Calculated properties

HSEsol gives a triclinic V$_{2}$Se$_{3}$(0 1 0) slab (No. 2) (thickness t = 13.2 Å) (remark: not the ground state; doubtful: this k-mesh is coarse for a metal) an electron affinity of 5.16 eV. hybrid DFT (HSE06) predicts that a neutral interstitial hydrogen atom in monoclinic ordered Ga$_{0.875}$Al$_{0.125}$P (No. 6) (32-atom supercell, referenced to the pure elements) (remark: doubtful: it includes the strain energy of another functional's geometry) has a defect formation energy of 2.14 eV.